| Formula | Symmetry | System | Functional | Volume [Å3/atom] |
|---|---|---|---|---|
| PtCu₃ | P4/nmm, tetragonal | ε_biax = -2.4% in the (001) plane | PBEsol | 12.3 |